DFT results

Formula  Theory  Remark  Reaction energy (each species adsorbed separately) [eV]
CH3C(CH)CHC(CH3)CH2O + O → CH3C(C)CHC(CH3)CH2O + OH reaction with all species adsorbed on Ru(10-11)  optB88-vdW//rev-vdW-DF2  not checked against measurements  0.11
the reaction CHCHCC* → C2H2* + C2* on Mo(321)  rev-vdW-DF2  not checked against measurements  -0.56